DFT results

With optB88-vdW//rev-vdW-DF2, we obtain for Ta(CH3)3(NH2)Cl2* → Ta(CH3)2(NH2)Cl2* + CH3* on the N-terminated ε-TaN(10-11) surface (remark: this method puts whole depositions too far uphill; a bond is so stretched that an adsorbate may be little more than its pieces; a pose with a barely broken bond is lower) an energy change of the surface reaction, each species adsorbed on its own of -2.06 eV.

With optB88-vdW//rev-vdW-DF2, we obtain for the dissociation of adsorbed CH2C(O)CHC(CH)O into adsorbed CH2C(O)CHC(C)O and H on Rh(100) (remark: not checked against measurements) an energy change of the surface reaction, each species adsorbed on its own of 0.03 eV.

With HSE06-D3(BJ)//r²SCAN+rVV10, we obtain for the reaction SnH3* + H* → SnH2* + H2(g) (elimination from an adsorbed fragment; the group's H leaves with the other site's H) at two bonded surface atoms (Ge-SnH3 and Ge-H) on Ge(110) surface with all other surface sites capped by H (1.36 nm² cell) (remark: not checked against measurements) a reaction energy including product desorption of 1.29 eV, a ΔE_rxn (adsorbed products, before desorption) of 1.19 eV and a desorption energy of the gas-phase product of 0.10 eV.

Calculations on the reaction HCHO* → HCO* + H* on Ru(0001) precovered with 1.3 cod per nm² (1.59 nm² cell, cod: 1,5-cyclooctadiene) with rev-vdW-DF2 (remark: not checked against measurements) yield an energy change of the surface reaction, each species adsorbed on its own of -0.39 eV.